Simulation summary

We ran r²SCAN on francium hydride (FrH) (Fm3̄m) and found that its net magnetic moment is 0.0 μB per atom.
We ran r²SCAN on Li₄Be₃B₃ (321) (Im3̄m) and found that its work function is 3.0 eV.
We ran optB86b-vdW on 1T-titanium diselenide (P3̄m1) and found that its formation energy is -1.2 eV per atom.
We ran HSE06 on mercury(II) hexafluorosilicate (HgSiF₆) (Fm3̄m) and found that its computed band gap is 5.6 eV.
When YMg3Rh (P21/m) is calculated with r²SCAN with the coupling to phonons, the Sommerfeld coefficient γ in r2SCAN, with any correction for spin-orbit coupling is 6.13 mJ/(mol K²).
When Ni3SiH (R-3c) (compare: mixture) is calculated with BEEF-vdW against the same mixture relaxed again, the energy in BEEF-vdW above the mixture of its competing phases is 83 meV per atom.
We ran r²SCAN on TlAlSiO4 (R3c) (temperature: 300) and found that its lattice thermal conductivity in r2SCAN at 300 K in the best direction is 1.90 W/(m K), its mean lattice thermal conductivity with one isotope of each element at 300 K by the Boltzmann equation in r2SCAN is 1.69 W/(m K), its share of the heat-carrying phonons' scattering that is by four-phonon collisions at 300 K by the Boltzmann equation in r2SCAN is 19.5 %, its free path beyond which half of the heat is carried at 300 K by the Boltzmann equation in r2SCAN is 15.6 nm, its lattice thermal conductivity along a at 300 K by the Boltzmann equation in r2SCAN is 1.58 W/(m K) and its lattice thermal conductivity along b at 300 K by the Boltzmann equation in r2SCAN is 1.58 W/(m K).
When Rb₂TaNbO₆ (I4mm) is calculated with DD-r²SCANH with spin-orbit coupling, the computed band gap is 3.9 eV.
We ran HSE06 on KMgAl₂P₃ (P6₃mc) and found that its net magnetic moment is 0.0 μB per atom.
When Cr₂MoCN₂ (P6₃mc) is calculated with r²SCAN, the volume is 9 Å³ per atom.
We ran r²SCAN on Ca₂Hg₁₁Pb₅ (P3m1) and found that its net magnetic moment is 0.0 μB per atom.
We ran r²SCAN+rVV10 on MgBe₄S₅ (101) (P2₁) and found that its surface energy is 0.7 J/m².
We ran G0W0@r²SCAN on Sc₄Se₃S₂ (C2/m) (start: r²SCAN) and found that its lifetime of electrons at 2 eV by G0W0 is 1.6 fs, its inelastic mean free path of electrons at 2 eV by G0W0 is 0.2 nm and its inelastic mean free path of electrons at 5 eV by G0W0 is 0.7 nm.
When Sr2LaCu3O6 (Cmcm) is calculated with r²SCAN, the shear modulus is 39 GPa and the Young's modulus is 103 GPa.
We ran r²SCAN+rVV10 on GeS2F12 (Pnnm) and found that its volume is 14 Å³ per atom.
When BaTiSi₂O₇ (P4/mbm) is calculated with r²SCAN, the formation energy is -3.2 eV per atom.